Calculations on RuCaSi2 in P21/m with DFT-r2SCAN yield a bare plasma frequency ωpl of 3.81 eV, a √⟨v_F²⟩ of 5.18 ×10⁵ m/s, a product of resistivity and mean free path of 18.6 ×10⁻¹⁶ Ω m², a minimum unscreened plasma frequency of 2.85 eV, a largest principal plasma frequency of 4.43 eV and a ρ0λ along the best axis of 14.6 ×10⁻¹⁶ Ω m².